Simulation summary

When the Si_2Ge≡Ge• dangling bond with added O, near the SiO2/relaxed Si0.5Ge0.5(001) interface (distance from interface 1 into the Si0.5Ge0.5: 0.9 Å) is calculated with HSE06 (remark: one site in one model; shallow levels aren't counted; a lower structure may be missing; the passivant also bonds to other atoms; its rebonding leaves an atom further out short of a bond), the stable charge with the Fermi level at the VBM of Si0.5Ge0.5 is 1 e and the stable charge with the Fermi level at the CBM of Si0.5Ge0.5 is -1 e.